YIrCu (Imma, no. 74) | r²SCAN+rVV10 | B_0 159 GPa
TaRuB (Pmma, no. 51) | r²SCAN | elongation of the crystal's equilibrium form 1.03 | equilibrium morphology flatness 1.01 | dominant facet family's share of the equilibrium crystal shape (ECS) area 39 % | ⟨γ⟩_Wulff 2.961 J m-2 | ΔE_f (5 nm particle) -0.389 eV atom⁻¹ | equilibrium morphology sphericity 0.95